First-principles data

r²SCAN, from the optical spectrum run on tetragonal Mg3Sn in I4/mmm finished: ħω_p (Drude) = 7.41 eV
PBE, from the optical spectrum run on hexagonal Li3Sr2Al in P6_3/mmc, wavelength: 300, thickness: 10 finished: ħω_p (Drude) = 2.79 eV
r²SCAN, from the optical spectrum run on Mg3B2 in P63/mmc finished: ħω_p (Drude) = 5.22 eV
PBEsol, from the optical spectrum run on tetragonal MgIn2 in I4/mmm, wavelength: 633, thickness: 10 finished: ħω_p (Drude) = 9.18 eV
PBE, from the optical spectrum run on hexagonal BaYSi4 in P6/mmm, wavelength: 633, thickness: 10 finished: ħω_p (Drude) = 4.60 eV
r²SCAN, from the optical spectrum run on ScNi2Si2 in I4/mmm finished: ħω_p (Drude) = 5.09 eV
r²SCAN+rVV10, from the optical spectrum run on cubic SrSb3 in Pm-3m finished: ħω_p (Drude) = 7.15 eV
r²SCAN+rVV10, from the optical spectrum run on pyrite-type PdSe2 finished: ħω_p (Drude) = 3.53 eV
r²SCAN, from the optical spectrum run on HfTa15O35 in Pm finished: ħω_p (Drude) = 1.50 eV
r²SCAN, from the optical spectrum run on orthorhombic CsNaAu in Cmcm finished: ħω_p (Drude) = 2.08 eV
r²SCAN, from the optical spectrum run on rutile PdO2 finished: ħω_p (Drude) = 3.09 eV
r²SCAN, from the optical spectrum run on LiSc2O3 in I41/amd finished: ħω_p (Drude) = 4.23 eV
r²SCAN, from the optical spectrum run on tetragonal Nb2Te in P4/nmm finished: ħω_p (Drude) = 2.41 eV
r²SCAN, from the optical spectrum run on tetragonal Mg9Pd2Pb in P4/mmm finished: ħω_p (Drude) = 5.75 eV
r²SCAN, from the optical spectrum run on orthorhombic Li2MgIn3 in Pmma finished: ħω_p (Drude) = 6.48 eV
r²SCAN+rVV10, from the optical spectrum run on monoclinic Li3Cu4Se4 in C2/m finished: ħω_p (Drude) = 2.15 eV
r²SCAN, from the optical spectrum run on orthorhombic BaPdAl2 in Cmcm finished: ħω_p (Drude) = 3.88 eV
PBEsol, from the optical spectrum run on cubic RhPdSi in F-43m, wavelength: 633, thickness: 10 finished: ħω_p (Drude) = 6.34 eV
r²SCAN, from the optical spectrum run on IrB in Cmcm finished: ħω_p (Drude) = 3.68 eV
r²SCAN, from the optical spectrum run on LiMg2HgIn2 in Pmma finished: ħω_p (Drude) = 6.41 eV
r²SCAN+rVV10, from the optical spectrum run on orthorhombic CaTaO3 in Cmcm finished: ħω_p (Drude) = 3.39 eV
r²SCAN, from the optical spectrum run on orthorhombic NbPdSi in Pnma finished: ħω_p (Drude) = 2.82 eV
r²SCAN, from the optical spectrum run on thiospinel CuCo2S4 finished: ħω_p (Drude) = 2.53 eV
r²SCAN, from the optical spectrum run on PdGa2 in Fm-3m finished: ħω_p (Drude) = 8.66 eV
r²SCAN+rVV10, from the optical spectrum run on tetragonal CsRh2P2 in I4/mmm, wavelength: 633, thickness: 10 finished: ħω_p (Drude) = 3.43 eV
r²SCAN, from the optical spectrum run on CuGaAl in P4/nmm finished: ħω_p (Drude) = 7.21 eV
PBEsol, from the optical spectrum run on cubic LiTiPd2 in Fm-3m, wavelength: 633, thickness: 10 finished: ħω_p (Drude) = 5.39 eV
r²SCAN, from the optical spectrum run on rhombohedral Tl2MgCl2 in R-3m finished: ħω_p (Drude) = 4.93 eV
PBE, from the optical spectrum run on orthorhombic Na4SnSb3 in Pmm2, wavelength: 633, thickness: 10 finished: ħω_p (Drude) = 2.98 eV
r²SCAN, from the optical spectrum run on hexagonal ZrF3 in P6_3/mcm finished: ħω_p (Drude) = 3.52 eV
r²SCAN, from the optical spectrum run on Ba2PdO4 in I4/mmm finished: ħω_p (Drude) = 3.06 eV
r²SCAN, from the optical spectrum run on hexagonal BaInSn4 in P6/mmm finished: ħω_p (Drude) = 6.46 eV